First-principles data

| Crystal | Symmetry | System | Method | Remark | Result |
|---|---|---|---|---|---|
| Al2Se2ClBr | Pmm2 | -2.4% biaxial strain in the (001) plane | PBE+D3(BJ) | - | energy difference ΔE with respect to the unstrained lattice 11.06 meV atom⁻¹; mean in-plane stress (negative in compression) -3.289 GPa |
| ZrWO5 | Pm, no. 6 | (100) in-plane biaxial strain of -1.5% | DFT-PBEsol | doubtful | energy difference ΔE with respect to the unstrained lattice 4.614 meV atom⁻¹ |
| Ba2ZrTiO6 | P4/mmm | -1.2% biaxial strain in the (001) plane | rigid-ion Morse (force field) | - | energy difference ΔE with respect to the unstrained lattice 4.352 meV atom⁻¹; mean in-plane stress (negative in compression) -4.333 GPa |
| Mn3Ir | P63/mmc, no. 194 | uniaxially strained by -1.5% along [1-100] | PET-OMAD-S (machine-learned potential) | - | energy difference ΔE with respect to the unstrained lattice 3.012 meV atom⁻¹; uniaxial normal stress (compression negative) -5.815 GPa |
| β-carborundum | - | (001) in-plane biaxial strain of +3% | DFT-PBEsol | - | energy difference ΔE with respect to the unstrained lattice 23.38 meV atom⁻¹; mean in-plane stress (negative in compression) 11.66 GPa |
| 1T-hafnium(IV) selenide | P-3m1, no. 164 | under biaxial strain of +1.5% in the (0001) plane, other dimensions fixed | r2SCAN+rVV10 | - | energy difference ΔE with respect to the unstrained lattice 5.050 meV atom⁻¹; mean in-plane stress (negative in compression) 2.151 GPa |
| LaY5O9 | Cm, no. 8 | under biaxial strain of +1.6% in the (001) plane, other dimensions fixed | PET-OMAD-S (machine-learned potential) | - | energy difference ΔE with respect to the unstrained lattice 7.053 meV atom⁻¹; mean in-plane stress (negative in compression) 4.798 GPa |
| MgCu2Se2 | P-4m2, no. 115 | uniaxially strained by +0.5% along [100] | rSCAN | - | energy difference ΔE with respect to the unstrained lattice 0.104 meV atom⁻¹; uniaxial normal stress (compression negative) 0.358 GPa |
| α-gallium sesquioxide | R-3c, no. 167 | uniaxially strained by -1.2% along [0001] | MACE-MPA-0 (machine-learned potential) | - | energy difference ΔE with respect to the unstrained lattice 1.133 meV atom⁻¹; uniaxial normal stress (compression negative) -3.025 GPa |
| antiperovskite Ca3SnO | Pm-3m | +6.75% shear strain between [001] and [110] | r2SCAN+rVV10 | - | energy difference ΔE with respect to the unstrained lattice 17.73 meV atom⁻¹; shearing stress 3.812 GPa |
| SiSe2 | Ibam | -0.75% biaxial strain in the (100) plane | DFT (LDA) | - | energy difference ΔE with respect to the unstrained lattice 0.607 meV atom⁻¹; mean in-plane stress (negative in compression) -0.498 GPa |
| InGaAlSb3 | P3m1 | -2% uniaxial strain along [1-100] | PET-MAD-S 1.6+D3(BJ) (machine-learned potential) | - | energy difference ΔE with respect to the unstrained lattice 2.562 meV atom⁻¹; uniaxial normal stress (compression negative) -1.313 GPa |
| In3AlP2As2 | Pmm2 | +3% biaxial strain in the (001) plane, other dimensions held | PET-OMat-S (machine-learned potential) | - | energy difference ΔE with respect to the unstrained lattice 17.64 meV atom⁻¹; mean in-plane stress (negative in compression) 3.369 GPa |
| stannite Cu2HgSiTe4 | I-42m, no. 121 | uniaxially strained by +1.5% along [110] | DFT (r2SCAN) | - | energy difference ΔE with respect to the unstrained lattice 1.183 meV atom⁻¹; uniaxial normal stress (compression negative) 0.911 GPa |
| hafnium zirconate | P21/c, no. 14 | under biaxial strain of +3% in the (001) plane, other dimensions fixed | DFT-PBEsol | doubtful | energy difference ΔE with respect to the unstrained lattice 30.18 meV atom⁻¹ |
| Ca2VN3 | C2/c, no. 15 | under biaxial strain of +2.25% in the (001) plane, other dimensions fixed | PET-OMAD-S (machine-learned potential) | - | energy difference ΔE with respect to the unstrained lattice 9.357 meV atom⁻¹; mean in-plane stress (negative in compression) 4.580 GPa |
| ScInN2 | C2/m, no. 12 | under biaxial strain of -2.25% in the (001) plane, other dimensions fixed | PET-MAD-S 1.6 (machine-learned potential) | - | energy difference ΔE with respect to the unstrained lattice 18.96 meV atom⁻¹; mean in-plane stress (negative in compression) -12.03 GPa |
| zinc tetraphosphide | P41212, no. 92 | uniaxially strained by +1.2% along [100] | MACE-MPA-0 (machine-learned potential) | - | energy difference ΔE with respect to the unstrained lattice -1.315 meV atom⁻¹; uniaxial normal stress (compression negative) 0.430 GPa |
| AlCu | R-3m, no. 166 | uniaxially strained by +1.2% along [0001] | EAM (force field) | - | energy difference ΔE with respect to the unstrained lattice 1.179 meV atom⁻¹; uniaxial normal stress (compression negative) 2.410 GPa |
| hexagonal-diamond germanium | P63/mmc, no. 194 | uniaxially strained by +1.6% along [11-20] | AM05 | - | energy difference ΔE with respect to the unstrained lattice 2.055 meV atom⁻¹; uniaxial normal stress (compression negative) 1.746 GPa |
| zirconium oxide sulfide | P213, no. 198 | (001) in-plane biaxial strain of +0.75% | PET-OMAD-S (machine-learned potential) | - | energy difference ΔE with respect to the unstrained lattice 1.060 meV atom⁻¹; mean in-plane stress (negative in compression) 1.497 GPa |
| ZrTi5N6 | C2/m, no. 12 | (001) in-plane biaxial strain of -2% | PET-OMat-S (machine-learned potential) | - | energy difference ΔE with respect to the unstrained lattice 14.26 meV atom⁻¹; mean in-plane stress (negative in compression) -11.84 GPa |
| WMoIrCoCu4 | Amm2, no. 38 | under biaxial strain of +1% in the (001) plane, other dimensions fixed | PET-OMat-S (machine-learned potential) | - | energy difference ΔE with respect to the unstrained lattice 3.572 meV atom⁻¹; mean in-plane stress (negative in compression) 4.135 GPa |
| Al4P3Sb | R3m, no. 160 | uniaxially strained by +2% along [0001] | PET-MAD-S 1.6+D3(BJ) (machine-learned potential) | - | energy difference ΔE with respect to the unstrained lattice 3.449 meV atom⁻¹; uniaxial normal stress (compression negative) 2.553 GPa |
| gallium(III) antimonide | - | (001) in-plane biaxial strain of -1% | PET-MAD-S 1.6+D3(BJ) (machine-learned potential) | - | energy difference ΔE with respect to the unstrained lattice 1.317 meV atom⁻¹; mean in-plane stress (negative in compression) -0.773 GPa |
| cubic BaZrO3 | Pm-3m | +2.4% uniaxial strain along [111], other dimensions held | vdW-DF2 | - | energy difference ΔE with respect to the unstrained lattice 6.955 meV atom⁻¹; uniaxial normal stress (compression negative) 5.683 GPa |
| Co2Ni3Cu3 | P4mm, no. 99 | (110) in-plane biaxial strain of +2% | SevenNet-0 (machine-learned potential) | - | energy difference ΔE with respect to the unstrained lattice 3.694 meV atom⁻¹; mean in-plane stress (negative in compression) 2.504 GPa |
| HfZr2TiO8 | I-4, no. 82 | under biaxial strain of +1.5% in the (110) plane, other dimensions fixed | DFT-PBE | - | energy difference ΔE with respect to the unstrained lattice 4.873 meV atom⁻¹; mean in-plane stress (negative in compression) 4.815 GPa |
| NbW2CN2 | Cm, no. 8 | (001) in-plane biaxial strain of +0.75% | PET-MAD-S 1.6 (machine-learned potential) | - | energy difference ΔE with respect to the unstrained lattice 1.876 meV atom⁻¹; mean in-plane stress (negative in compression) 3.848 GPa |
| CdHgSSe | P3m1, no. 156 | uniaxially strained by +1.5% along [11-20] | PET-OMat-S (machine-learned potential) | - | energy difference ΔE with respect to the unstrained lattice 0.859 meV atom⁻¹; uniaxial normal stress (compression negative) 0.647 GPa |
| In3P2As | P3m1 | +1.5% biaxial strain in the (0001) plane, other dimensions held | GFN1-xTB (tight binding) | - | energy difference ΔE with respect to the unstrained lattice 5.253 meV atom⁻¹; mean in-plane stress (negative in compression) 2.003 GPa |
| CuPt-ordered In2PAs | R3m, no. 160 | (0001) in-plane biaxial strain of +2% | DFT-PBEsol | - | energy difference ΔE with respect to the unstrained lattice 7.411 meV atom⁻¹; mean in-plane stress (negative in compression) 2.370 GPa |